DFT results

r²SCAN gives orthorhombic CsReO4 an absolute value of the nuclear quadrupole coupling constant of rhenium of 24.9 MHz and a highest NQR transition frequency for Re of 6.86 MHz. r²SCAN gives UCrB4 in Pbam a volume per atom of 10 Å³/atom. r²SCAN+U gives BaSr2VF8 in P2/m a Bader volume averaged over Ba sites of 23.5 Å3, a Bader volume averaged over Sr sites of 16.6 Å3, a Bader volume averaged over V sites of 11.4 Å3 and a Bader volume averaged over F sites of 15.2 Å3. r²SCAN gives ScZrAg2 in P4mm, No. 99 an average partial charge on scandium by Bader partitioning of 1.31 e, an average partial charge on zirconium by Bader partitioning of 0.29 e and an average partial charge on silver by Bader partitioning of -0.80 e. r²SCAN+rVV10 predicts that CaHfSb2 in R3m has a V_zz(Ca) of -1.66 ×10²¹ V/m², a η_Q(Ca) of 0.00, an absolute value of the nuclear quadrupole coupling constant of calcium of 1.64 MHz, a highest NQR transition frequency for Ca of 0.352 MHz, a V_zz(Hf) of -7.80 ×10²¹ V/m² and a η_Q(Hf) of 0.00. r²SCAN+U predicts that Li2FeF6 in P42/mnm, No. 136 has a maximum spin moment within an atomic sphere of 3.32 μB and a total energy of the lowest non-AM ordering minus that of the lowest AM ordering of -3.2 meV per magnetic atom. r²SCAN gives Sr2Pd4InSb3 in P-4m2 a wavelength of the dip in R(λ) of 440 nm and a reflectance at the local minimum of the reflection spectrum of 22 %. HSE predicts that K2YUTe4 in P2/m has a theoretical E_g of 1.3 eV. r²SCAN+rVV10 predicts that CaLa4As5 in Immm, No. 71 has a barycentre of the filled part of the As 4p band referenced to the Fermi energy of -1.11 eV. r²SCAN gives Ba2Sn3Sb in Fmmm, No. 69 an average partial charge on barium by Bader partitioning of 1.29 e, an average partial charge on tin by Bader partitioning of -0.58 e and an average partial charge on antimony by Bader partitioning of -0.83 e. r²SCAN gives SrAu6Ge2 in C2/m, No. 12 a hyperbolic spectral bandwidth Δ(ħω) of 0.00 eV and a mean interband ε″ (800–2500 nm) of 38. r²SCAN gives NiPd2Sb4 in C2/m an absorption cross section per unit volume of a small sphere in water from 400 to 700 nm of 13 μm²/μm³ and an absorption cross section per unit volume of a small sphere in water from 700 to 1350 nm of 4.0 μm²/μm³. r²SCAN predicts that Ba4Zn in Pm-3m, No. 221 has a real relative permittivity (n² − k²) at 633 nm of -4.5 and a dielectric loss factor ε″ at 633 nm wavelength of 7.4. r²SCAN predicts that Pd2GeSb in Pmc21, No. 26 has a ħω_p of 5.70 eV, a Fermi-surface rms average of v_F of 7.63 ×10⁵ m/s, a ρ_0λ product of 12.2 ×10⁻¹⁶ Ω m², an ω_p,min of 4.85 eV, a largest principal value of ω_p of 6.42 eV and a product of resistivity and electron mean free path along the most favourable axis of 9.66 ×10⁻¹⁶ Ω m². r²SCAN+rVV10 gives SnTe2 in P63mc, No. 186 a Bader volume averaged over Sn sites of 21.2 Å3 and a Bader volume averaged over Te sites of 36.9 Å3. r²SCAN gives Mg2CuAg in P4/mmm, No. 123 an ε_2^inter(0.5 eV) of 12, an ε_2^inter(0.75 eV) of 21, an ε_2^inter(1 eV) of 11, an ε_2^inter(1.25 eV) of 10, an ε_2^inter(1.5 eV) of 13 and an ε_2^inter(2 eV) of 20. r²SCAN+rVV10 predicts that YAg5Te4 in Immm, No. 71 has a volume per atom of 27 Å³/atom. r²SCAN gives Sr2MgAu2 in Immm, No. 71 a shortest Mg–Au bond length of 2.82 angstrom and a shortest Sr–Au bond length of 3.29 angstrom. r²SCAN gives PrIr3B2 in P6/mmm, No. 191 an ε_2^inter(3 eV) of 16 and an ε_2^inter(5 eV) of 11. r²SCAN gives MgPd5Bi in P4/mmm, No. 123 a DOS(E_F) (with SOC) of 0.38 per eV per atom. r²SCAN predicts that Y6C2ON2 in C2/m, No. 12 has an ε_2^inter(3 eV) of 5.4 and an ε_2^inter(5 eV) of 5.0. r²SCAN gives TiPdPt in Pnma a V_zz(Ti) of 0.65 ×10²¹ V/m², a η_Q(Ti) of 0.51, an absolute value of the nuclear quadrupole coupling constant of titanium of 3.89 MHz, a highest NQR transition frequency for Ti of 0.812 MHz, a V_zz(Pd) of 3.85 ×10²¹ V/m² and a η_Q(Pd) of 0.48. r²SCAN+rVV10 predicts that Rb2LaInBr6 in P21/c, No. 14 has a 4p-projected electron count per Rb site in the occupied bands of 6.0, a VBM-referenced center of mass of the occupied Rb 4p partial DOS of -10.19 eV, a 5d-projected electron count per La site in the occupied bands of 1.6, a 4f-projected electron count per La site in the occupied bands of 0.2, a VBM-referenced center of mass of the occupied La 4f partial DOS of -1.84 eV and a 5s-projected electron count per In site in the occupied bands of 1.9. r²SCAN predicts that TiTa3Ga2C2 in P3m1, No. 156 has a 3d-projected electron count per Ti site in the occupied bands of 2.8, a barycentre of the filled part of the Ti 3d band referenced to the Fermi energy of -2.74 eV, a 5d-projected electron count per Ta site in the occupied bands of 3.9, a barycentre of the filled part of the Ta 5d band referenced to the Fermi energy of -3.64 eV, a 4s-projected electron count per Ga site in the occupied bands of 1.1 and a barycentre of the filled part of the Ga 4s band referenced to the Fermi energy of -6.69 eV.